Computed values

crystal; symmetry; case; functional; result
molybdenum sulfide selenide (MoSeS); P-6m2, no. 187; Mo vacancy (VMo), Wyckoff position 1d (1/3, 2/3, 0.5); r2SCAN+rVV10 with HSE06 band edges; unpaired electrons (charge +1) 1
Mg₃SeS₂; Immm, no. 71; antisite S on the Se sublattice (SSe); r2SCAN with HSE06 band edges; "unpaired electrons (charge +1) 1; unpaired electrons (charge 0) 0.00"